| formula | symmetry | functional | result |
|---|---|---|---|
| CuMnO$_3$ | #204 | DFT-r2SCAN | largest atomic moment 4.53 μB; magnetisation 0.00 T; size of the spin polarisation at Fermi level 0.0 %; lead of parallel spins over the best other order -59 meV per magnetic atom |
| Mg2In3Br11 | R-3m | DFT-r2SCAN | volume 37 Å³ per atom |
| NbB | #141 | DFT-r2SCAN | energy of formation -0.8 eV per atom |
| NaLiSb2O4 | Pc | DFT-r2SCAN | energy of formation -1.6 eV per atom |